- CsO8ScW2 (P-3m1): a photodiode's simulation (drift-diffusion, with HSE06's gap and AMSET on r2SCAN's bands) photodetector bandwidth 0.92 GHz, product of 3 dB bandwidth and QE 0.92 GHz, J_sat 57.0 A/cm², quantum efficiency under 193 nm illumination 100 %
- Tb4O4S3 (Amm2), gap: own, wavelength: 589, thickness: 500: r2SCAN with independent particles and r2SCANh's gap, where absorption reaches 1 per μm (remark: 0.62 eV above the gap) optical absorption edge taken at α = 1 μm⁻¹ 3.72 eV
- CdCl4Cu2 (P-42m): strained cells' levels (r2SCAN, without spin-orbit coupling) conduction-band deformation potential 1.9 eV
- Al8Fe4Lu (I4/mmm): Meep, on r2SCAN extinction ratio of the wire grid at 248 nm 32.5 dB, WGP transmittance at 248 nm 47 %
- fcc Y (Fm-3m), (311) surface: r2SCAN surface formation energy 1.12 J/m²
- Sc6S5 (C2/m): r2SCAN, for the best-conducting or the mean polarisation (remark: above a zero of ε1 at 3.44 eV that is too damped to count) lowest plasmon energy ħω_p (highest-conductivity or averaged polarization) 12.79 eV
- In5Mg6Sr3 (Immm): anisotropic Eliashberg theory in PBEsol Tc obtained by solving the anisotropic Eliashberg equations 0.6 K
- potassium sulfite (P-3m1): r2SCAN+rVV10 calculated band gap 5.33 eV
- Mg14CdZnO16 (I4/mmm): r2SCAN lattice thermal conductivity along the a axis at 300 K from the Boltzmann transport equation with r2SCAN 16.03 W m-1 K-1, lattice thermal conductivity along the b axis at 300 K (BTE, r2SCAN) 16.03 W m-1 K-1, κL,c(300 K) from DFT (r2SCAN) + phonon BTE 16.10 W m-1 K-1, mean free path above which phonons carry half of the heat at 300 K (Boltzmann transport, r²SCAN) 164.8 nm, r2SCAN-BTE orientationally averaged lattice thermal conductivity at 300 K in the isotopically pure limit 16.52 W m-1 K-1, four-phonon scattering fraction for heat-carrying modes at 300 K from the Boltzmann transport equation with r2SCAN 6.7 %
- silicon monoselenide (Cmc2_1), (010) slab: r2SCAN surface formation energy 0.04 J/m²
- AsSbSnZn (Cc): HSE06, intrinsic part, bands filled at 300 K spin Hall conductivity (HSE06) 0 ħ/e S/cm, unconventional spin Hall conductivity (HSE06, spin polarisation along the spin flow) 1 ħ/e S/cm
- AlIn2P3 (Imm2): r2SCANh net magnetization 0.00 μ_B/atom